DFT results

Compound & Space group & Method & Remark & Formation energy [eV/atom] \\
\hline
Mg4S2SeTe & Cm & MS0 & doubtful: it includes the strain energy of another functional's geometry & -1.28 \\
LiHfNO & P-6m2 & MACE-MPA-0 (machine-learned potential) & - & -2.21 \\